gaseous ZrClBr (name: bromochlorozirconium) was studied in CCSD(T)//ωB97X-D3(BJ) (remark: not checked against measurements; a ground state's spin is unsure), where its adiabatic electron affinity equals 1.62 eV and its anion vertical detachment energy equals 1.64 eV.

Within ωB97M-V//ωB97X-D3(BJ), gaseous LaOF (name: fluorooxolanthanum) (remark: not checked against measurements; the ion may have a lower form) is found to have an adiabatic electron affinity of 0.67 eV and an anion vertical detachment energy of 0.84 eV.